Si (space group Fd$\bar{3}$m, no. 227), Si primary knock-on atom (PKA), bonded to 4 Si, 144-atom cell at 0 K, kicked about 3° off [-2-1-1], 59° from pointing at a bonded neighbour, on a line that passes 0.8 Å from the Si atom 4.4 Å ahead, one trajectory after a recoil of 11.9 eV | r2SCAN molecular dynamics | recoil atom displacement after 3.75 fs 0.34 Å | recoil atom displacement after 5.03 fs 0.45 Å | recoil atom displacement after 7.66 fs 0.67 Å | recoil atom displacement after 11.84 fs 1.00 Å | recoil atom displacement after 16.32 fs 1.34 Å | recoil atom displacement after 24.39 fs 1.89 Å
ordered Si$_{0.5}$Ge$_{0.5}$ (space group F$\bar{4}$3m, no. 216), Si primary knock-on atom (PKA), bonded to 4 Ge, 144-atom cell at 0 K, kicked along [-1 -0.72 0.65], 11° from pointing at a bonded neighbour, on a line that passes 0.5 Å from the Ge atom 2.4 Å ahead, one trajectory after a recoil of 20.6 eV | r2SCAN molecular dynamics | recoil atom displacement after 3.82 fs 0.45 Å | recoil atom displacement after 4.81 fs 0.56 Å | recoil atom displacement after 8.17 fs 0.88 Å | recoil atom displacement after 11.24 fs 1.05 Å | recoil atom displacement after 16.81 fs 1.03 Å | recoil atom displacement after 26.01 fs 0.93 Å
SiC (space group F$\bar{4}$3m, no. 216), C primary knock-on atom (PKA), bonded to 4 Si, 184-atom cell at 0 K, kicked along [-0.08 -1 -0.75], 33° from pointing at a bonded neighbour, on a line that passes 0.5 Å from the C atom 3.0 Å ahead, one trajectory after a recoil of 29.7 eV | r2SCAN molecular dynamics | recoil atom displacement after 24.18 fs 2.89 Å | recoil atom displacement after 36.8 fs 3.51 Å | recoil atom displacement after 54.89 fs 3.88 Å | recoil atom displacement after 82.52 fs 3.48 Å | recoil atom displacement after 121.45 fs 2.99 Å | recoil atom displacement after 181.05 fs 3.11 Å
C (space group Fd-3m), recoiling C atom, bonded to 4 C, 184-atom cell at 0 K, kicked along [-1 -0.48 0.9], 16° from pointing at a bonded neighbour, on a line that passes 0.4 Å from the C atom 1.5 Å ahead, one trajectory after a recoil of 56.3 eV | r2SCAN molecular dynamics | recoil atom displacement after 24.69 fs 1.87 Å | recoil atom displacement after 35.97 fs 1.88 Å | recoil atom displacement after 53.67 fs 1.49 Å | recoil atom displacement after 79.98 fs 1.20 Å | recoil atom displacement after 121.56 fs 2.13 Å | recoil atom displacement after 180.85 fs 2.01 Å